Calculated properties

chalcopyrite GaAlAs2 [I-42d], (110) surface, 6.0 Å film
functional: DFT (PBEsol)
valence band maximum below the vacuum level: 5.2 eV